Calculated properties

DFT (r2SCAN) run on CuAu-ordered Ga0.5Al0.5As, Cl_As, ordered alloy finished: net atomic charge of Cl from Bader analysis, defect charge state +2 = -0.88 e, net atomic charge of Cl from Bader analysis, defect charge state 0 = -0.94 e, net atomic charge of Cl from Bader analysis, defect charge state -1 = -0.95 e
DFT (r2SCAN) run on ferroelectric lithium metatantalate, Cl_i (remark: the guest may have taken a host atom's site) finished: net atomic charge of Cl from Bader analysis, defect charge state +3 = 1.01 e, net atomic charge of Cl from Bader analysis, defect charge state +2 = 0.56 e, net atomic charge of Cl from Bader analysis, defect charge state +1 = 0.18 e
DFT (r2SCAN) run on zinc-blende aluminum monophosphide (space group F-43m), Cl_P finished: net atomic charge of Cl from Bader analysis, defect charge state +2 = -0.93 e, net atomic charge of Cl from Bader analysis, defect charge state +1 = -0.97 e, net atomic charge of Cl from Bader analysis, defect charge state 0 = -0.94 e
r2SCAN+rVV10 run on ordered GeSe0.75S0.25 (space group P-1), Cl_i, ordered alloy finished: net atomic charge of Cl from Bader analysis, defect charge state +1 = -0.59 e, net atomic charge of Cl from Bader analysis, defect charge state -1 = -0.63 e
DFT (r2SCAN) run on alpha-Al2O3 (space group R-3c), interstitial Cl (remark: this charge state isn't settled) finished: net atomic charge of Cl from Bader analysis, defect charge state +5 = 1.99 e
r2SCAN+rVV10 run on indium monophosphide, Cl_P finished: net atomic charge of Cl from Bader analysis, defect charge state +2 = -0.69 e, net atomic charge of Cl from Bader analysis, defect charge state 0 = -0.73 e
DFT (r2SCAN) run on B-Ta2O5 (space group C2/c), Cl on O's site, on the 4e site with 2 Ta neighbours at a mean 1.91 Å finished: net atomic charge of Cl from Bader analysis, defect charge state +1 = -0.61 e
LAK run on Cl on N's site in a stack of orthorhombic Hf0.5Zr0.5O2 between TiN(111) electrodes with 5.6 more O per nm², 0.9 Å inside the electrode from interface 1, at a site bonded to 6 Ti, 6.3×10¹³ per cm² (remark: one site in one model) finished: net atomic charge of Cl from Bader analysis = -0.92 e
DFT (r2SCAN) run on aluminium arsenide, Cl_i finished: net atomic charge of Cl from Bader analysis, defect charge state +1 = -0.77 e, net atomic charge of Cl from Bader analysis, defect charge state -1 = -1.05 e
r2SCAN+rVV10 run on 2H-moly disulfide (space group P63/mmc), Cl_S finished: net atomic charge of Cl from Bader analysis, defect charge state +1 = -0.49 e, net atomic charge of Cl from Bader analysis, defect charge state 0 = -0.54 e
DFT (r2SCAN) run on B-diniobium pentoxide (space group C2/c), Cl_i finished: net atomic charge of Cl from Bader analysis, defect charge state +5 = 1.93 e, net atomic charge of Cl from Bader analysis, defect charge state +1 = 0.24 e, net atomic charge of Cl from Bader analysis, defect charge state -1 = -0.55 e
DFT (r2SCAN) run on hexagonal lanthanum sesquioxide, Cl_O, at the 1a Wyckoff position with 6 La + 6 O neighbours, average distance 2.94 Å finished: net atomic charge of Cl from Bader analysis, defect charge state +1 = -0.77 e
r2SCAN+rVV10 run on 1T-hafnium(IV) sulfide (space group P-3m1), Cl_i finished: net atomic charge of Cl from Bader analysis, defect charge state -1 = -0.61 e